Formula & Symmetry & Case & experiment & Functional & Remark & Result \\
\hline
ZnInGaO4 & R3m & Be on In's site & - & G0W0@r²SCAN + r²SCAN relaxation energies & a charge may not be stable; the carriers may be the host's own; the host's gap may be too narrow; the carriers probably lie mostly on the host's atoms; not converged with the cell's size; not checked against measurements & transition level ε(+3/+2) measured from the VBM 0.67 eV \\
wurtzite AlN & - & Hg incorporated on the Al sublattice, in its lowest form at each charge & - & r²SCAN & not checked against measurements & transition level ε(0/−1) measured from the VBM 0.86 eV; pressure derivative of the (0/-1) level position above the valence-band maximum 4 meV/GPa; pressure coefficient of the (0/-1) transition level relative to the conduction band, as depth below the CBM 38 meV/GPa \\
ordered In0.125Al0.875N & Cm, No. 8 & As at an interstitial site, an ordered alloy & - & DD-RSH-CAM & a lower state may be missing; not converged with the cell's size; this method missed its lab check & transition level ε(0/−1) measured from the VBM 3.52 eV; transition level ε(0/−1) measured down from the CBM 1.71 eV \\
zincblende GaP & F-43m, No. 216 & Ti incorporated on the Ga sublattice & GaP (F-43m): defect level above the valence band 1 eV (for Ti, donor, Ti3+/Ti4+, Ga site, capacitance spectroscopy) & G0W0@r²SCAN + r²SCAN relaxation energies & less sure for a partly filled d or f shell; not converged with the cell's size; not checked against measurements & transition level ε(+1/0) measured from the VBM 1.02 eV \\
C & Fd-3m, No. 227 & Cu at an interstitial site & - & DD-RSH-CAM & a lower state may be missing; less sure for a partly filled d or f shell; this method missed its lab check & transition level ε(+1/0) measured from the VBM 3.58 eV; transition level ε(+1/0) measured down from the CBM 1.98 eV; transition level ε(0/−2) measured from the VBM 4.51 eV; transition level ε(0/−2) measured down from the CBM 1.05 eV \\
ordered Hf0.5Zr0.5O2 & P2_1, No. 4 & Al incorporated on the Hf sublattice, an ordered alloy & - & DD-RSH-CAM & this method missed its lab check & transition level ε(+1/−1) measured from the VBM 2.08 eV; transition level ε(+1/−1) measured down from the CBM 4.66 eV \\
substitutional defect Mn_Se in an unsupported 2H-WSe2 sheet one monolayer thick & - & - & - & r²SCAN+rVV10+SOC & such values missed their lab check & transition level ε(+1/0) measured from the VBM -0.33 eV; transition level ε(+1/0) measured down from the CBM 1.74 eV; CTL (+1/0) w.r.t. vacuum -5.42 eV; transition level ε(0/−1) measured from the VBM 1.46 eV; transition level ε(0/−1) measured down from the CBM -0.05 eV; CTL (0/-1) w.r.t. vacuum -3.63 eV \\
alpha-As2Te3 & C2/m, No. 12 & Ge incorporated on the As sublattice, on the 4i site with 6 Te neighbours at a mean 2.87 Å & - & DD-RSH-CAM & spin-orbit coupling matters here, and is left out; may be too deep; a charge may not be stable; a less sure level; this method missed its lab check & transition level ε(+1/0) measured from the VBM 0.04 eV; transition level ε(+1/0) measured down from the CBM 0.57 eV \\
monoclinic ZrO2 & P21/c & Te on O's site, on the O site with 3 Zr neighbours at a mean 2.09 Å, net spin 0 μB at charge +8 and 1 μB at charge +7 & - & HSE06 & it has rearranged away from the named sites; one charge is never the lowest (negative U); an unsure charge correction & transition level ε(+8/+7) measured from the VBM 1.80 eV; transition level ε(+8/+7) measured down from the CBM 3.48 eV \\
periclase (MgO) & - & complex of an O vacancy defect and N incorporated on the O sublattice, in its lowest form at each charge & - & DD-r²SCAN & not checked against measurements & transition level ε(0/−1) measured from the VBM 5.60 eV; pressure derivative of the (0/-1) level position above the valence-band maximum 8 meV/GPa; pressure coefficient of the (0/-1) transition level relative to the conduction band, as depth below the CBM 57 meV/GPa \\
O interstitial in amorphous In-Ga-Zn-O (In:Ga:Zn = 3:1:1) & - & at a site where it rests at charge 0 as a peroxide ion, with O bonded to Ga at 1.95 Å, Zn at 2.14 Å, In at 2.30 Å, and O bonded to Zn at 2.09 Å, In at 2.26 Å, In at 2.43 Å & - & r²SCAN & a learned potential made the glass; not checked against measurements, and a related check on crystals missed; one site in one model; includes a lasting rearrangement of the glass & transition level ε(0/−2) measured from the VBM 0.54 eV \\
HfSiO4 & I41/amd & P on Si's site, net spin 1 μB at charge -2 and 0 μB at charge -3 & - & HISS & one charge is never the lowest (negative U); it has rearranged away from the named sites; this method missed its lab check & transition level ε(−2/−3) measured from the VBM 6.60 eV; transition level ε(−2/−3) measured down from the CBM 1.61 eV \\
interstitial Co inside the layer in free-standing monolayer 2H-MoTe2 & - & - & - & rev-vdW-DF2 & such values missed their lab check & transition level ε(+2/+1) measured from the VBM -0.69 eV; transition level ε(+2/+1) measured down from the CBM 1.80 eV; CTL (+2/+1) w.r.t. vacuum -5.77 eV; transition level ε(+1/0) measured from the VBM 0.04 eV; transition level ε(+1/0) measured down from the CBM 1.06 eV; CTL (+1/0) w.r.t. vacuum -5.04 eV \\
Cu substitutional at the Zr site of freestanding single-layer 1T-ZrS2 & - & - & - & HSE06 & the defect holds the carrier little better than the perfect sheet does; a charge is only barely stable; such values missed their lab check & transition level ε(+2/+1) measured from the VBM 0.09 eV; transition level ε(+2/+1) measured down from the CBM 1.97 eV; CTL (+2/+1) w.r.t. vacuum -7.02 eV \\
bixbyite In2O3 & Ia-3, No. 206 & S incorporated on the O sublattice, in its lowest form at each charge & - & HSE06 & not checked against measurements & transition level ε(+2/0) measured from the VBM 1.55 eV; pressure derivative of the (+2/0) level position above the valence-band maximum -5 meV/GPa; pressure coefficient of the (+2/0) transition level relative to the conduction band, as depth below the CBM 42 meV/GPa \\
alpha-quartz SiO2 & - & Te incorporated on the O sublattice, net spin 1 μB at charge +1 and 0 μB at charge 0 & - & HISS & this method missed its lab check & transition level ε(+1/0) measured from the VBM 3.51 eV; transition level ε(+1/0) measured down from the CBM 5.46 eV \\
substitutional defect Sn_Se in an unsupported 2H-MoSe2 sheet one monolayer thick & - & - & - & r²SCAN+rVV10+SOC & such values missed their lab check & transition level ε(+1/0) measured from the VBM -0.06 eV; transition level ε(+1/0) measured down from the CBM 1.52 eV; CTL (+1/0) w.r.t. vacuum -5.54 eV; transition level ε(0/−1) measured from the VBM 1.00 eV; transition level ε(0/−1) measured down from the CBM 0.47 eV; CTL (0/-1) w.r.t. vacuum -4.48 eV \\
W on S's site in free-standing monolayer WS2 (2H) under 4% biaxial tension & - & - & - & dielectric-dependent range-separated hybrid r²SCAN & such values missed their lab check & transition level ε(+1/0) measured from the VBM 0.41 eV; transition level ε(+1/0) measured down from the CBM 1.49 eV; CTL (+1/0) w.r.t. vacuum -5.75 eV; transition level ε(0/−1) measured from the VBM 1.58 eV; transition level ε(0/−1) measured down from the CBM 0.32 eV; CTL (0/-1) w.r.t. vacuum -4.58 eV \\
zinc-blende AlP & F-43m & interstitial Mo & - & r²SCAN with HSE06 band edges & a lower state may be missing; less sure for a partly filled d or f shell & transition level ε(+2/+1) measured from the VBM 0.65 eV; transition level ε(+2/+1) measured down from the CBM 1.63 eV; transition level ε(+1/0) measured from the VBM 1.25 eV; transition level ε(+1/0) measured down from the CBM 1.03 eV \\
zinc-blende GaAs & F-43m & N on As's site next to a vacancy of As, in its lowest form at each charge & - & DD-r²SCAN & - & transition level ε(+1/−1) measured from the VBM 0.73 eV; pressure derivative of the (+1/-1) level position above the valence-band maximum -52 meV/GPa; pressure coefficient of the (+1/-1) transition level relative to the conduction band, as depth below the CBM 165 meV/GPa \\
ordered Ge0.25Si0.75 & P-4m2, No. 115 & Sr incorporated on the Si sublattice, an ordered alloy, on the 2g site with 2 Si + 2 Ge neighbours at a mean 2.38 Å & - & r²SCAN with HSE06 band edges & a charge may not be stable; this method missed its lab check & transition level ε(0/−1) measured from the VBM 0.70 eV; transition level ε(0/−1) measured down from the CBM 0.22 eV; transition level ε(−1/−2) measured from the VBM 0.92 eV; transition level ε(−1/−2) measured down from the CBM 0.00 eV \\
alpha-Ga2O3 & - & Cu at an interstitial site & - & DD-RSH-CAM + a hydrogenic model with r²SCAN's band mass & a lower state may be missing; less sure for a partly filled d or f shell; the host's gap may be too wide; this method missed its lab check & transition level ε(+1/0) measured from the VBM 5.89 eV; transition level ε(+1/0) measured down from the CBM 0.02 eV \\
an adatom of S on the S face on free-standing monolayer MoSSe (Janus 2H) & - & - & - & dielectric-dependent range-separated hybrid r²SCAN & a charge is only barely stable; such values missed their lab check & transition level ε(+1/0) measured from the VBM 0.07 eV; transition level ε(+1/0) measured down from the CBM 2.52 eV; CTL (+1/0) w.r.t. vacuum -6.26 eV \\
zinc-blende CdS & F-43m & Ti on Cd's site & - & DD-RSH-CAM & less sure for a partly filled d or f shell; this method missed its lab check & transition level ε(+2/+1) measured from the VBM 0.85 eV; transition level ε(+2/+1) measured down from the CBM 1.83 eV; transition level ε(+1/0) measured from the VBM 2.13 eV; transition level ε(+1/0) measured down from the CBM 0.55 eV \\